Calculated properties

When ZnAlBO4 (I-4) (+1.6% biaxial strain in the (001) plane) is calculated with vdW-DF3-opt1, the volume is 10 Å³/atom.
We ran PET-OMat-S (machine-learned potential) on Ag2CdTiTe4 (I-42m) and found that its formation energy is -0.3 eV/atom.